Computed values

Calculations on ordered Cd0.375Mg0.625S (space group P3m1, no. 156) with PBE yield a mean electron effective mass of 0.24 m_e.
Calculations on Br1 Cl1 K2 O6 (space group R3m, no. 160) (+3.6% uniaxial strain along [1-100]) with LDA yield a mean electron effective mass of 0.99 m_e.
Calculations on Cu2ScAlO4 (space group P2/m) with PBEsol (remark: doubtful) yield a mean electron effective mass of 0.60 m_e.
With PBE, we obtain for Ge2 Hf1 O8 Zr1 (space group C222, no. 21) a mean electron effective mass of 0.56 m_e.
Calculations on Sr2WO5 (space group C2/m) with PBEsol yield a mean electron effective mass of 0.73 m_e.
With PBEsol, we obtain for Ca1 O6 Sr1 Zr2 (space group Pmm2, no. 25) a mean electron effective mass of 0.63 m_e.
With LAK, we obtain for GaAlBN3 (space group P3m1) a mean electron effective mass of 0.42 m_e.
With MS2, we obtain for ordered Mo0.5W0.5Te2 (space group P-6m2, no. 187) a mean electron effective mass of 0.46 m_e.